DFT results

Formula, Space group, Case, Functional, Remark, Greatest distance moved by any host atom [angstrom]
AgO2Sr, P4/mmm, "neutral O vacancy (V(O)), cell size N_atoms = 32", DFT-r2SCAN, -, 0.170
C4GaTi8, I4/m, "neutral interstitial O atom (O(i)), cell size N_atoms = 26", DFT-r2SCAN, -, 0.421
Hf3CuZn8, Cm, "neutral N interstitial, 36-atom cell", DFT-r2SCAN, -, 0.403
Cs2SrMnBr6, P-3m1, "neutral Li interstitial, 30-atom cell", DFT-r2SCAN, -, 1.428
Al2BeTe4, I-4, "neutral interstitial Xe atom (Xe(i)), cell size N_atoms = 35", DFT-r2SCAN, -, 2.137
Ag3Ba2Bi4Y, P-4m2, "neutral interstitial H atom (H(i)), cell size N_atoms = 30", DFT-r2SCAN, -, 0.430
Mg6O8Ti, Fm-3m, "neutral interstitial H atom (H(i)), cell size N_atoms = 30", DFT-r2SCAN, -, 0.268
sodium hexafluoroiridate(IV), P-31m, "neutral F vacancy (V(F)), cell size N_atoms = 27", DFT-r2SCAN, -, 0.257
AgSb3Sn2, Cc, "neutral Sn vacancy (V(Sn)) (site 1 of 2), cell size N_atoms = 36", DFT-PBEsol, -, 2.483
ZnSn2, Fm-3m, "neutral Sn interstitial, 24-atom cell", DFT-r2SCAN, -, 3.153
CdPb2SeTe2, C2/m, "neutral Cd vacancy (V(Cd)) (next to 6 Te), cell size N_atoms = 36", DFT-r2SCAN, "doubtful: the cells may differ in a second way, such as a distortion that only some of them made, so their differences needn't come from the stated change", 0.488
O6PtSrW, P312, "neutral interstitial F atom (F(i)), cell size N_atoms = 27", DFT-HSE06, -, 0.829
GaIrZr4, I422, "neutral interstitial B atom (B(i)), cell size N_atoms = 24", DFT-r2SCAN, -, 0.477
MgPd12Zr3, P4/mmm, "neutral interstitial C atom (C(i)), cell size N_atoms = 32", DFT-r2SCAN, -, 0.185
YPd5Te, P4/mmm, "neutral Y interstitial, 28-atom cell", DFT-r2SCAN, -, 0.127
Bi3Yb4, I-43d, "neutral interstitial Xe atom (Xe(i)), cell size N_atoms = 28", DFT-PBEsol, -, 1.494